DFT results

We ran GGA-PBEsol on Ni2CuSn [I-4m2] and found that its bulk modulus is 171 GPa.